Computed values

According to DFT-HSE06, a Si vacancy near the interface of SiO2 on Si0.75Ge0.25(001) strained to Si (2.2 Å into the Si0.75Ge0.25 from interface 1, at a site bonded to 1 Ge + 3 Si) (remark: one site in one model; one charge is only metastable; includes a wider rearrangement of the stack; the carrier is trapped on other atoms nearby; its rebonding leaves an atom further out short of a bond; not converged with the cell's size; this method missed its lab check) has a transition level above valence band of Si0.75Ge0.25 (-1/-2) of 1.02 eV, a transition level below conduction band of Si0.75Ge0.25 (-1/-2) of -0.10 eV, a transition level above valence band of amorphous SiO2 (-1/-2) of 4.76 eV and a transition level below conduction band of amorphous SiO2 (-1/-2) of 2.71 eV.